Computed values

Compound; Space group; Case; Functional; DOS within ~0.2 eV of E_F [states/eV per atom]
V3NbC4; P4/mmm; on the lattice of Ta3NbC4; DFT-PBEsol; 0.657